Simulation summary

A sheet of gallium(II) telluride was studied in r2SCAN meta-GGA, where its EA equals 3.70 eV.

Within WC, a sheet of SnPbO2 (+4% in-plane biaxial strain) (remark: doubtful) is found to have an EA of 3.29 eV.

Within DFT-LDA, a sheet of Sb2Se2Te (+3% in-plane biaxial strain) (remark: doubtful) is found to have an EA of 5.32 eV.

A sheet of indium(II) sulfide (+0.8% in-plane uniaxial strain perpendicular to the shortest lattice vector) was studied in r2SCAN+D4, where its EA equals 4.52 eV.

Within GGA-PBE, a sheet of ordered W0.5Mo0.5Te2 (-1.2% in-plane biaxial strain) is found to have an EA of 3.66 eV.

A sheet of WSSe (+1.2% in-plane biaxial strain) was studied in HSE06@PBE (remark: doubtful), where its EA equals 3.80 eV.

Within rSCAN, a sheet of TiSnTeSSe2 is found to have an EA of 5.61 eV.

A sheet of ZrSSe was studied in HSE06@PBE (remark: doubtful), where its EA equals 4.72 eV.